DFT results

r2SCAN predicts that PbMg4SeTe4 (I4/mmm) (at 6 GPa) has a change in volume of -9.308 %.
SOGGA11 gives InGa5P5Sb (P3m1) (remark: without LO-TO splitting) a highest zone-center phonon frequency of 365 cm-1.